{"formula": "non-crystalline InGaZnO4", "case": "Ga atom (neighbours O at 1.90, 1.90, 1.91 and 1.96 Å; H at 1.90 Å; nearest metal Ga at 3.10 Å; 1.9 Å from the defect) at an O vacancy holding one H (charge +1; as H on metal; the missing O was bonded to 1 In and 2 Ga; nearest metals Ga at 1.9 Å, Ga at 2.1 Å, In at 2.3 Å, Zn at 2.8 Å and Zn at 3.1 Å)", "xc": "LAK ΔSCF on r2SCAN geometries", "remark": "not checked against measurements; a learned potential made the glass; includes a lasting rearrangement of the glass; without the cell's charged background, about 0.2 eV higher per unit of positive charge", "Ga 2p core-level binding energy shift relative to the Ga average in the defect-free film [eV]": 0.06}